Within G0W0@r2SCAN, monoclinic indium niobate is found to have a calculated minimum direct gap minus fundamental gap from G0W0, excluding exciton binding of 0.15 eV.
Within G0W0@r2SCAN, BSe2 (boron diselenide) [P2_1/c, no. 14] is found to have a calculated minimum direct gap minus fundamental gap from G0W0, excluding exciton binding of 0.07 eV.